Computed values

compound & case & theory & remark & result \\
\hline
hexagonal SiC (4H, P6₃mc) with 1.3×10²¹ Ti atoms/cm³ occupying 2.78% of the C positions & charge-neutral periodic doping, quasicubic site bonded to 4 silicon atoms, cell fixed to the undoped r2SCAN lattice, dopant site symmetry m, no spin-orbit interaction & LAK on r2SCAN geometries & not checked against measurements; the conduction band edge is ill-defined & change in energy on doping of the fourth-lowest level of the split conduction band edge 0.491 eV; percentage spectral weight of the fourth-lowest split CBM level 31 % \\
antipolar o-ZrO$_2$ (Pbca) with 6.25% Mg cation substitution compensated by 3.12% vacancies on the O sublattice & epitaxially strained to the (001) plane of the polar phase at 0% biaxial strain, in its own lowest-energy orientation, single Zr$_{30}$Mg$_2$O$_{62}$ SQS & HSE06 on r2SCAN+rVV10 geometries & not checked against measurements; the polar phase is strongly distorted & top of the occupied states relative to that of the polar orthorhombic Pca2_1 film, anion-aligned -0.13 eV; anion-aligned conduction band edge, with the polar Pca21 film's conduction band edge as zero -0.28 eV \\
a perfect crystal of fcc Cu & pulled normal to (22-1) at 0 K with the lateral lattice held and no shear, in its smallest cell, which allows no slip, tension positive & r2SCAN & - & normal stress σ at a strain of 0% 0.1 GPa; normal stress σ at a strain of 3% 6.7 GPa; normal stress σ at a strain of 6% 12.1 GPa; normal stress σ at a strain of 9% 16.3 GPa; normal stress σ at a strain of 12% 19.3 GPa; normal stress σ at a strain of 15% 21.3 GPa \\
V_O–2H complex near the a-Al$_2$O$_3$/β-Ga$_2$O$_3$($\bar{2}$01) interface & β-Ga$_2$O$_3$, d = 3.3 Å from interface 1 & HISS & one site in one model; a metastable level in HSE06; the passivant doesn't stay bonded at the defect; the same calculation in HSE06 missed its lab check & (+4/+3) charge-state transition level above the valence-band edge of β-Ga$_2$O$_3$ 4.71 eV \\
a-InGaZnO$_4$ (cooling rate 270 K/ps) & H atom (neighbours Zn at 1.66 Å (which has 3 O), Zn at 1.66 Å (3 O); nearest O at 2.66 and 2.76 Å) at an O vacancy with one H 3.5 Å away (charge -1; as H on metal; the missing O was bonded to 1 In and 3 Zn; the metals nearest to the vacant site are In at 1.6 Å, In at 1.8 Å, Zn at 2.0 Å, Zn at 3.6 Å and In at 3.9 Å) & LAK on r2SCAN geometries & such values missed their lab check, which had only other elements; a learned potential made the glass; metals trap two of the electrons, and in HSE06 such forms are almost never as stable as charge +1; includes a lasting rearrangement of the glass & ²H quadrupole coupling constant C_Q 0.067 MHz; EFG asymmetry parameter η 0.47 \\
4H-SiC(0001), with one H on each top Si atom & reaction Si-H* + ZnEt2 → Si-ZnEt* + C2H6 (ligand exchange on a hydrogen-ended surface), 0.98 nm² cell & r2SCAN+rVV10 & on the hexagonally stacked one of this polytype's two terraces & TS bond length of the new H-C bond 1.76 Å; TS bond length of the new Zn-Si bond 2.67 Å; TS bond length of the scissile Si-H bond 1.97 Å; TS bond length of the scissile Zn-C bond 2.12 Å; lower bound on the magnitude of the TS imaginary frequency 1120 1/cm \\
amorphous GaZnO_x (Ga/Zn = 1/5) & O atom (bonded to 4 Zn; 3.17 Å from the defect) at an O vacancy (charge 0; the missing O was bonded to 4 Zn; nearest metals Zn at 1.3 Å, Zn at 1.7 Å, Zn at 1.8 Å, Zn at 2.9 Å and Zn at 3.5 Å) & HSE06 on r2SCAN geometries & such values missed their lab check; a learned potential made the glass & C_Q(¹⁷O) -3.20 MHz \\
GeSe$_2$ in the amorphous state & reaction Ge-Se + HBr → Ge-Br + H-Se of one molecule with one Ge-Se bond, one bond selected for low E$_{TS}$, r = 2.5 Å, CN(attacked Ge) = 3 Se, CN(leaving Se) = 2 Ge, θ(Ge–Se–Ge) = 93° & r2SCAN on r2SCAN+rVV10 geometries & the same calculation in r2SCAN+rVV10 missed its lab check on reaction energies; a learned potential made the glass & reaction energy relative to the gas-phase molecule and the pristine glass (negative = exothermic) 0.14 eV \\